Within r²SCAN, RhHf7O16 [P1] is found to have an E_form of -3.36 eV per atom.

Within r2SCAN+rVV10, titanium disulphide (TiS₂) [R3m, #160] is found to have an E_form of -1.35 eV per atom. As measured, TiS2 (hexagonal, P-3m1) has a formation enthalpy of -407.1 kJ/mol (298 K).